| Formula | Space group | Functional | Formation energy [eV/atom] |
|---|---|---|---|
| tetragonal KAu2 | I4/mmm, no. 139 | PBE | -0.2 |